Computed values

Pd2Ni2GeSi3 [Pm] (+0.75% biaxial strain in the (010) plane) was studied in r²SCAN, where its lattice parameter a equals 5.486 Å, its b-axis lattice constant equals 3.380 Å, its lattice constant c equals 5.971 Å, its calculated density equals 7.305 g/cm^3, its average nearest-neighbour interatomic distance equals 2.365 Å and its minimum first-shell distance around Ge equals 2.412 Å.

NaCl-type zirconium monoarsenide was studied in SevenNet-0 (machine-learned potential), where its longitudinal wave velocity of the polycrystalline aggregate equals 5.271 km/s, its aggregate shear-wave velocity V_S equals 2.553 km/s and its Debye temperature from elastic constants equals 311.7 K.

Pb3CdSe2Te2 [R3m, #160] (strained +0.75% in shear between [11-20] and [1-100]) was studied in GGA-PBEsol (remark: doubtful), where its m_e* equals 0.18 m_e.

Within GGA-PBE, In2GaAlO6 [R3, #146] (remark: without LO-TO splitting) is found to have a maximum zone-center phonon frequency (no LO-TO splitting) of 629 cm-1.

Within PW91, Eu2STe [P4/mmm] (remark: doubtful) is found to have a DOS within ~0.2 eV of E_F of 0.594 states/eV per atom and a spin polarisation near the Fermi level of 84.61 %.

half-Heusler ZrPdSn ((111)-plane biaxial strain: -0.75%) was studied in MACE-MPA-0 (machine-learned potential) (remark: without LO-TO splitting), where its maximum zone-center phonon frequency (no LO-TO splitting) equals 181 cm-1.

Sr2RuHfO6 [P4/mmm] (at 8 GPa) was studied in GGA-PBE, where its lattice parameter a equals 3.996 Å, its lattice constant c equals 8.000 Å, its calculated density equals 7.161 g/cm^3, its average nearest-neighbour interatomic distance equals 2.144 Å and its ⟨d⟩ from the Hf site to its 6 NNs equals 2.011 Å.

A 2D sheet of W3S4Se2 (+3% equibiaxial in-plane strain) was studied in HSE, where its calculated bandgap equals 1.80 eV.

Within RPBE, Pt3PdGe4 [Pm, #6] (uniaxially strained by -2% along [010]) is found to have a DOS within ~0.2 eV of E_F of 0.257 states/eV per atom.

YNbO4 (yttrium niobate) [P2_1/c, #14] ((001)-plane biaxial strain: -1.2%) was studied in MACE-MPA-0 (machine-learned potential), where its E(ε) − E(0) equals 3.372 meV/atom and its average in-plane stress (σ_xx + σ_yy)/2 (tensile > 0) equals -3.334 GPa.

BaSrCrBiSe6 [F-43m, #216] was studied in GGA-PBE, where its cell volume per atom equals 29.2 Å³ per atom.

In2Ga3P2As3 [Imm2, #44] (uniaxial strain ∥ [001]: -4.5%, transverse dimensions constant) was studied in GGA-PBEsol, where its m_h* (harmonic average over directions) equals 0.114 m_e, its E(ε) − E(0) equals 16.50 meV/atom and its uniaxial stress (tension positive) equals -4.914 GPa.

Lu2IrNi [Fm-3m] (on the lattice of Dy2IrNi) was studied in GGA-PBEsol, where its average nearest-neighbour interatomic distance equals 2.890 Å and its ⟨d⟩ from the Lu site to its 8 NNs equals 2.890 Å.

Within LDA, NiCu3 [Pmmm] (remark: doubtful) is found to have a DOS within ~0.2 eV of E_F of 0.514 states/eV per atom.

Within PBE+U, Ba3VO4F [I4/mcm, #140] is found to have a cell volume per atom of 17.8 Å³ per atom.

Within r²SCAN, MnSe (manganese selenide) [R-3m, #166] is found to have a largest local magnetic moment (spin contribution) of 4.198 μ_B.